Calculated properties

hybrid DFT (HSE06) run on an O vacancy near the interface of orthorhombic Hf0.5Zr0.5O2(100) on amorphous SiO2, 5.7 Å into the orthorhombic Hf0.5Zr0.5O2 from interface 2, at a site bonded to 2 Hf + 1 Zr (remark: one site in one model; the defect moves or rebonds away from this site; this method missed its lab check) finished: transition level above valence band of orthorhombic Hf0.5Zr0.5O2 (+2/0) = 4.58 eV, transition level below conduction band of orthorhombic Hf0.5Zr0.5O2 (+2/0) = 0.98 eV, transition level above valence band of amorphous SiO2 (+2/0) = 4.95 eV, transition level below conduction band of amorphous SiO2 (+2/0) = 2.52 eV